Computed values

compound  symmetry  case  theory  remark  result
Al$_4$YMg(100) surface  Immm  8.9 Å slab  LDA  -  near-Fermi-level density of states (DOS, window half-width ≈ 0.2 eV) 0.524 states/eV per atom
MnCs$_2$F$_2$Cl$_4$(100) surface  I4/mmm  10.3 Å slab  r2SCAN+rVV10  -  magnetic moment 0.33 μB per atom
RhLaPF(100) surface  P4/nmm  3.9 Å slab  r2SCAN+SOC  -  near-Fermi-level density of states (DOS, window half-width ≈ 0.2 eV) 0.382 states/eV per atom
TlNiGaF6  P312  (11-20) surface, 5.2 Å film  PET-OMat-S (machine-learned potential)  -  γ$_{surf}$ 0.41 J/m²
ordered Sr$_{0.8}$Ca$_{0.2}$Te  I4/mmm  -  MACE-MPA-0 (machine-learned potential)  -  heat of formation -1.74 eV atom⁻¹
NbGe$_2$  P3$_2$12  gold replacing germanium ($\mathrm{Au_{Ge}}$), substituted fraction x = 1/18  MACE-MPA-0 (machine-learned potential)  -  substitutional energy 1.08 eV
YBO2Se  Cmc21  (100) surface, 8.4 Å film  HSE06  -  ionisation energy 5.58 eV
Cr2As  P4/nmm  (100) surface, 8.7 Å film  PBEsol  doubtful  magnetic moment 1.00 μB per atom
BeCd4Te5  Cm  S substituting for Te (next to 1 Be), 1 in 15  r2SCAN  -  substitutional energy -0.56 eV
PdCoY$_2$C  P4/mmm  zinc replacing palladium ($\mathrm{Zn_{Pd}}$), substituted fraction x = 1/6  r2SCAN  -  a 4.967 angstrom; lattice parameter c 3.576 angstrom; avg. dopant–NN distance (8 neighbors) 3.093 angstrom; relative change in volume per atom 0.234 %
ThNAt  P4/nmm  neutral N vacancy, 24-atom cell  DSH  -  computed largest E$_g$ near the Fermi energy 1.554 eV; computed energy of the lowest unoccupied state relative to the highest occupied state 0.787 eV; net spin magnetic moment per cell 1 μ_B; largest on-site spin moment 0.097 μ_B
Ca5Pd4Ag  P4/mmm  (101) surface, 6.9 Å film  PET-OMat-S (machine-learned potential)  -  γ$_{surf}$ 0.89 J/m²
FeRuSrO$_6$(11-20) surface  P312  5.0 Å slab  PBEsol+DMFT  -  computed E$_g$ 0.66 eV
Ti$_4$N  Pm-3m  fluorine replacing nitrogen ($\mathrm{F_{N}}$), 25% F doping  optB88-vdW  -  near-Fermi-level density of states (DOS, window half-width ≈ 0.4 eV) 0.962 states/eV per atom
Au$_3$Ba$_6$SbAs$_2$  Immm  -  PET-OMat-S (machine-learned potential)  -  bulk modulus B 33 GPa
IrU$_2$C$_2$  I4/mmm  neutral iridium antisite on the uranium site ($\mathrm{Ir_{U}}$), calculated in a cell of 25 atoms  PBEsol  -  near-Fermi-level density of states (DOS, window half-width ≈ 0.4 eV) 1.470 states/eV per atom; spin polarization ratio near the Fermi energy 29.11 %; net spin magnetic moment per cell 5.495 μ_B; largest on-site spin moment 0.573 μ_B